DFT results

BaCa3Co2Na2N2 [Fmmm] / r²SCAN / DOS within ~0.4 eV of EF 0.520 states/eV per atom / ΔE_mix vs. P4/mmm Ba2CoNaN and P4/mmm Ca2CoNaN 35.35 meV per atom
tetragonal SrMnSi [P4/nmm, #129] / N12 / DOS within ~0.4 eV of EF 0.788 states/eV per atom / spin polarization near the Fermi level -18.29 % / max. atomic spin moment ms 1.897 Bohr magnetons
tetragonal CaPdRhGe2 [I-4m2, #119], neutral Rh monovacancy, 25-atom cell / r²SCAN / DOS within ~0.4 eV of EF 0.470 states/eV per atom
tetragonal MgPt5Ga [P4/mmm, #123], neutral Pt monovacancy (12-fold site), 28-atom cell / HISS / DOS within ~0.4 eV of EF 0.407 states/eV per atom
SrPt2CuSi2 [P-3m1], Ge substituting for Si, 1 in 8 / r2SCAN+SOC / DOS within ~0.4 eV of EF 0.328 states/eV per atom
Fe5Si3 [P63/mcm], Pt substituting for Fe (15-fold site), 1 in 20 / HSE / DOS within ~0.4 eV of EF 0.241 states/eV per atom / spin polarization near the Fermi level -22.33 % / M_tot per cell 42.18 Bohr magnetons / max. atomic spin moment ms 2.791 Bohr magnetons
Nb2Rh5Pt5 [C2/m] / r²SCAN / DOS within ~0.4 eV of EF 0.817 states/eV per atom
cubic Pd3In7 [Im-3m, #229], Hf atom occupying an In lattice site (7-fold site), 1 in 28 / r2SCAN+D3(BJ) / DOS within ~0.4 eV of EF 0.240 states/eV per atom